DFT-PBEsol run on Sc3Hf2AlRh6 in Immm finished: mean Al–neighbor distance (8 nearest neighbors) = 2.737 angstrom